First-principles data

At the LDA level, BiSbTe<sub>3</sub> (space group P2/m) shows a volume of 31.9 Å³/atom.
Experimentally, GeSe2 (amorphous) has an optical gap of 2.2 eV (optical absorption). According to PBE0, germanium diselenide (GeSe<sub>2</sub>) (space group Fdd2) has a theoretical widest gap near the Fermi level of 3.155 eV and a theoretical gap between filled and empty levels of 3.155 eV.
At the MACE-MPA-0 (machine-learned potential) level, GeHf<sub>2</sub>SnO<sub>8</sub> (space group P-4m2) (remark: doubtful: the cell and its end members may not have kept one structure) shows an energy of mixing from GeHf3O8 and GeSn3O8 in the P-4m2 structure of -37.67 meV/atom.
Experimentally, HgS (phase not stated) has an ionisation energy of 5.9 eV (photoelectric threshold). According to LDA, a (10-10)-oriented surface of mercuric sulfide (HgS) (space group P6<sub>3</sub>mc) (7.2 Å film) has an ionization energy of 4.97 eV.
According to PW91, a (010)-oriented surface of Al<sub>3</sub>As<sub>2</sub>Sb (space group Imm2) (12.5 Å film) has an ionization energy of 4.90 eV.
At the PBE level, Mg substituting for Sc (MgSc) in ScIn<sub>3</sub>O<sub>6</sub> (space group R3) (1 in 4) shows a theoretical widest gap near the Fermi level of 2.345 eV and a theoretical gap between filled and empty levels of 0.000 eV.
According to PBEsol, a (001)-cut slab of CaAg (about 14 Å thick) has a lattice constant a of 4.044 Å, a lattice constant b of 11.13 Å, a mean distance to the nearest neighbour of 2.947 Å and a height between the outermost atoms of 11.41 Å.
According to AM05, a (110)-oriented surface of LiSc (space group P4/mmm) (12.5 Å film) has a density of states within about 0.2 eV of the Fermi level of 1.442 states/eV per atom.
In the lab, bulk HfSiO4 (amorphous) shows a band gap of 6.0 eV. According to PW91, a (010)-oriented surface of hafnium orthosilicate (HfSiO<sub>4</sub>) (space group Cmmm) (13.0 Å film) has a theoretical band gap of 1.57 eV.
According to PBE, Al3GaN4 (space group P63mc) has a volume of 10.9 Å³/atom.
Experiment gives TiO2 (P42/mnm) a band gap of 3.0 eV (rutile, bulk). According to PBE, rutile (titania) has a theoretical band gap of 1.90 eV.
According to LDA, a (100)-oriented surface of Al<sub>3</sub>PAs<sub>2</sub> (space group I-4m2) (9.9 Å film) has a mean distance to the nearest neighbour of 2.382 Å, a distance between the film's outermost nuclei of 8.397 Å and a shortest distance between two atoms of 2.325 Å.
According to PBE, Ni<sub>2</sub>Cu<sub>5</sub> (space group R-3m) has a lattice constant a of 2.535 Å, a lattice constant c of 43.67 Å, a density of 8.915 g/cm³, a mean distance to the nearest neighbour of 2.526 Å and a shortest distance between two atoms of 2.522 Å.
At the PBE level, C substituting for N (next to 2 In and 4 Sc) in Sc4InN5 (space group C2/m) (1 in 15) shows a substitution energy of 3.51 eV.
At the r2SCAN level, Al substituting for Si (site 1 of 2) in Si3GeO8 (space group C2) (1 in 12) shows a theoretical widest gap near the Fermi level of 5.316 eV and a theoretical gap between filled and empty levels of 0.106 eV.
According to r2SCAN, Si substituting for As (SiAs) in niobium oxide arsenate (NbAsO<sub>5</sub>) (space group P4/nmm) (1 in 4) has a theoretical widest gap near the Fermi level of 3.905 eV and a theoretical gap between filled and empty levels of 0.000 eV.